Simulation summary

Task: estimate the DFT-r2SCAN result for tetragonal Sr4YIn5 [No. 123].
Answer: resistivity × MFP, worst axis 27.2 ×10⁻¹⁶ Ω m²

Task: estimate the DFT-r2SCAN result for rhombohedral Sr2Au9Bi [No. 166].
Answer: resistivity × MFP, worst axis 34.1 ×10⁻¹⁶ Ω m²

Task: estimate the r²SCAN+rVV10 result for La5Ge2Se2 [Cmce].
Answer: resistivity × MFP, worst axis 53.9 ×10⁻¹⁶ Ω m²

Task: estimate the DFT-r2SCAN result for tetragonal Pt2RhIn [No. 123].
Answer: resistivity × MFP, worst axis 8.76 ×10⁻¹⁶ Ω m²

Q: What does DFT-r2SCAN give for tetragonal Pt3Al [No. 127]?
A: The resistivity × MFP, worst axis is 18.8 ×10⁻¹⁶ Ω m².

Q: What does DFT-r2SCAN give for orthorhombic VMo2Cr3 [No. 65]?
A: The resistivity × MFP, worst axis is 11.7 ×10⁻¹⁶ Ω m² and the transport spin polarization Pt is -25 %.

Task: estimate the DFT-r2SCAN result for orthorhombic Sc3Ni4Ge2Si2 [No. 71].
Answer: resistivity × MFP, worst axis 33.8 ×10⁻¹⁶ Ω m²

Q: What does r²SCAN+rVV10 give for monoclinic Ca2Ni [No. 12]?
A: The resistivity × MFP, worst axis is 32.9 ×10⁻¹⁶ Ω m².

Q: What does DFT-r2SCAN give for Sc6PtAu5 [Immm]?
A: The resistivity × MFP, worst axis is 13.3 ×10⁻¹⁶ Ω m².

Task: estimate the DFT-r2SCAN result for tetragonal Ba2Rh3InSn4 [No. 115].
Answer: resistivity × MFP, worst axis 38.3 ×10⁻¹⁶ Ω m²

Q: What does DFT-r2SCAN give for BaAg6Si2 [P4/mmm]?
A: The resistivity × MFP, worst axis is 17.9 ×10⁻¹⁶ Ω m².

Task: estimate the DFT-r2SCAN result for hexagonal NdZn5 [No. 191].
Answer: resistivity × MFP, worst axis 17.9 ×10⁻¹⁶ Ω m²